Computed values

With DFT (PBEsol), we obtain for the band of the Si-Cl stretch of Cl bonded to Si (one mode per cell) at the reacting site after the step O-H* + SiMe3Cl → O-SiMe2Cl* + CH4 on amorphous SiO2 surface with 4.1 OH groups per nm² (1.5 nm² per periodic cell) (remark: not checked against measurements; one small patch, and a learned potential made the glass; the product may have lower forms; less sure, as it couples to atoms that were held; rough, from few k-points) an in-plane IR intensity per cell (x + y) of 99 km/mol.